Computed values

InSnTe₂ in R3̄m | r²SCAN+rVV10 | shear modulus 18 GPa | modulus of elasticity 48 GPa
VSi(BO₃)₂ in R3̄ | r²SCAN+U | shear modulus 123 GPa | modulus of elasticity 304 GPa
GeSi₅ in I4̄m2 | r²SCAN+rVV10 | shear modulus 67 GPa | modulus of elasticity 162 GPa
Ba₃Si₄H₂ in C2/c | r2SCAN | shear modulus 19 GPa | modulus of elasticity 47 GPa
LiAl4 in Cmmm | r2SCAN | shear modulus 37 GPa | modulus of elasticity 95 GPa
PaSn₄ in P4/mmm | PBEsol | shear modulus 31 GPa | modulus of elasticity 83 GPa
Re2CoGaGe4 in Pnn2 | PBEsol | shear modulus 102 GPa | modulus of elasticity 258 GPa
Au₂SnSb in P6̄m2 | r2SCAN | shear modulus 19 GPa | modulus of elasticity 53 GPa
Sc2Hf3N4 in P-3m1 | r2SCAN | shear modulus 144 GPa | modulus of elasticity 354 GPa
Fe₂Co₃NiAlSi in R3m | r2SCAN | shear modulus 96 GPa | modulus of elasticity 247 GPa
PdBi₂ in I4/mcm | r²SCAN+rVV10 | shear modulus 18 GPa | modulus of elasticity 50 GPa
rhodium vanadate in P4₃ | r²SCAN+U | shear modulus 54 GPa | modulus of elasticity 145 GPa
Nb2Ru4CdSn in I41/amd | r²SCAN+rVV10 | shear modulus 111 GPa | modulus of elasticity 288 GPa
rutile-type zirconia in P4₂/mnm | r2SCAN | shear modulus 98.8 GPa | modulus of elasticity 257 GPa [measured: ZrO2 (monoclinic, P21/c): shear modulus = 97 GPa (polycrystal, extrapolated to zero porosity); ZrO2 (phase not stated): Young's modulus = 190 GPa (298 K)]
Ti₂SiO₅ in I4₁/amd | r2SCAN | shear modulus 65 GPa | modulus of elasticity 175 GPa
Na₃PtIn in P6̄m2 | r2SCAN | shear modulus 10 GPa | modulus of elasticity 26 GPa
Ca₅Ge₃ in I4/mcm | PBEsol | shear modulus 28 GPa | modulus of elasticity 69 GPa
Pb2Sb2O7 in Ima2 | PBEsol | shear modulus 68 GPa | modulus of elasticity 172 GPa
Ba2Sr3Rh2Pd2Ge4H5F in Imm2 | PBEsol | shear modulus 33 GPa | modulus of elasticity 82 GPa
CuNi₄O₅ in P1̄ | r²SCAN+U+rVV10 | shear modulus 96 GPa | modulus of elasticity 250 GPa
Fe₃CoGe₄ in R3 | r2SCAN | shear modulus 76 GPa | modulus of elasticity 192 GPa
sodium metaborate in P6₃/m | r2SCAN | shear modulus 13 GPa | modulus of elasticity 35 GPa
CALYO in I4mm | r2SCAN | shear modulus 116 GPa | modulus of elasticity 287 GPa
CoAlO₃ in R3̄ | r2SCAN | shear modulus 158 GPa | modulus of elasticity 396 GPa